{"compound": "Sr2SiB2O7", "space_group": "#113", "method": "DFT (r2SCAN)", "ρ [g cm⁻³]": 4.19, "energy above the convex hull of competing phases [meV/atom]": 55, "crystal binding energy relative to isolated atoms [eV per atom]": 6.39}
{"compound": "P63/mmc Dy(0001) on I41/amd YVO4(100)", "method": "r²SCAN+rVV10", "remark": "this method failed a lab check: work of separation", "work of separation [J m-2]": 2.37}
{"compound": "R-3m BaTiF6(11-20) on C2/c SrSiO3(10-1)", "method": "r²SCAN+rVV10", "work of separation [J m-2]": 0.547, "shortest nearest-neighbor distance across the interface [Å]": 2.51, "interface dipole barrier [eV]": 0.0126}
{"compound": "MoB2 (01-12) (R-3m) deposited on GaN (11-20) (P63mc)", "method": "r²SCAN+rVV10", "shortest nearest-neighbor distance across the interface [Å]": 1.48, "interface dipole barrier [eV]": 0.189}
{"compound": "MgI2 (0001) (P-3m1)/RbSmSe2 (0001) (R-3m) heterointerface", "method": "r²SCAN+rVV10 with HSE06 band edges", "remark": "4f levels left out", "valence-band edge of the film above that of the substrate [eV]": -3.96, "conduction-band edge of the film above that of the substrate [eV]": -2.33}
{"compound": "CeO2 (111) (Fm-3m) covered by In (101) (I4/mmm)", "method": "r²SCAN+rVV10 with HSE06 band edges", "remark": "this method failed a lab check: a barrier's change between two metals on one substrate", "n-type barrier height [eV]": 0.765, "p-type barrier height [eV]": 2.71}
{"compound": "P63mc BeO(11-20) on P-3m1 Er2O2Se(0001)", "method": "r²SCAN+rVV10", "work of separation [J m-2]": 1.56, "shortest nearest-neighbor distance across the interface [Å]": 1.63, "interface dipole barrier [eV]": 0.561}
{"compound": "WTe3O12", "space_group": "#167", "method": "r²SCAN+rVV10", "enthalpy of formation [eV per atom]": -1.33}